Calculated properties

compound, symmetry, method, result
Y₆AuTe₅, C2/m, r²SCAN+rVV10, electronic density of states at the Fermi level N(EF) 0.27 per eV per atom
Ba₂Sb₂Se₅, P2₁, HSE06, theoretical minimum vertical gap between the valence and conduction bands 1.68 eV; theoretical E_gap with SO coupling 1.50 eV; theoretical minimum direct band gap with spin-orbit coupling 1.62 eV
TbBO₃ (terbium orthoborate), Ama2, r2SCAN, electron effective mass along b 0.41 m_e; me*[001] 0.60 m_e; electron effective mass along the a axis 0.71 m_e
Tl3MgCl5, I4/mcm, r²SCAN+rVV10, formation energy -1.53 eV per atom
K₄NiO₄, P4₂/nmc, r²SCAN+U, net magnetic moment μ 0.00 Bohr magnetons per atom
NdY2In3Se6, C2/m, r²SCAN+rVV10, volume per atom 28.6 Å^3/atom
Y₄Mg₃Cd, P4/mmm, r2SCAN, volume per atom 27.3 Å^3/atom
Mg₂VPd₉, P4/mmm, r2SCAN, ρ × λ (worst axis) 27.1 ×10⁻¹⁶ Ω m²